Calculated properties

HSE06 hybrid DFT run on monoclinic gallium sesquioxide, strontium on the gallium site, charge +2, spin 3/2, on the Ga site with 6 O at a mean 2.00 Å, about Cs symmetry, nucleus: Ga with 4 O at 1.83 to 1.92 Å, 4.67 Å from the atom with the most spin, mean of 2 alike (remark: a lower, rearranged state exists; a state with opposed spins is lower; the ground state is unsure; the isotropic part lacks core polarization) finished: principal ⁶⁹Ga hyperfine value (smallest in size) = -15.4 MHz, principal ⁶⁹Ga hyperfine value (middle in size) = -15.9 MHz, principal ⁶⁹Ga hyperfine value (largest in size) = -16.3 MHz
HSE06 hybrid DFT run on wurtzite GaN (P63mc), Mn on Ga's site next to P on N's site, charge +2, spin 1, about C3v symmetry, nucleus: Ga with 4 N at 1.93 to 1.95 Å, 5.77 Å from the atom with the most spin, mean of 6 alike (remark: the isotropic part lacks core polarization) finished: principal ⁶⁹Ga hyperfine value (smallest in size) = 1.78 MHz, principal ⁶⁹Ga hyperfine value (middle in size) = 1.87 MHz, principal ⁶⁹Ga hyperfine value (largest in size) = 2.20 MHz